Simulation summary

Tl$_{2}$CoCr$_{2}$Se$_{6}$ (space group C2/m) by DFT (r2SCAN) => theoretical VBM–CBM gap 0.00 eV
Ca2Ta2VO8 (space group C2/c) by r2SCAN+U => theoretical VBM–CBM gap 1.88 eV
Ra$_{2}$NpO$_{2}$(PO$_{4}$)$_{2}$ (space group C2/m) by hybrid DFT (HSE06) => theoretical VBM–CBM gap 3.68 eV
BaMn$_{3}$As$_{3}$ (space group P6$_{3}$/m) by hybrid DFT (HSE06) => theoretical VBM–CBM gap 0.00 eV
Ag$_{3}$CoCl$_{2}$F$_{6}$ (space group P$\bar{1}$) by hybrid DFT (HSE06) => theoretical VBM–CBM gap 1.20 eV
C$_{24}$H$_{14}$N$_{2}$ (space group P2$_{1}$) by r2SCAN+rVV10 => theoretical VBM–CBM gap 2.32 eV
NaFe3O5 (space group Pnnm) by r2SCAN+U => theoretical VBM–CBM gap 1.32 eV
Sr$_{3}$Hf$_{2}$VO$_{9}$ (space group C2/m) by hybrid DFT (HSE06) => theoretical VBM–CBM gap 2.71 eV
CsPaPt$_{2}$Sb$_{2}$ (space group P$\bar{3}$m1) by hybrid DFT (HSE06) => theoretical VBM–CBM gap 0.00 eV
LiAlCr4Te8 (space group F-43m) by hybrid DFT (HSE06) => theoretical VBM–CBM gap 0.52 eV
C$_{10}$H$_{11}$NO$_{4}$S (space group P$\bar{1}$) by hybrid DFT (HSE06) => theoretical VBM–CBM gap 3.09 eV
La$_{2}$Pt$_{2}$SbP (space group P3m1) by DFT (r2SCAN) => theoretical VBM–CBM gap 0.00 eV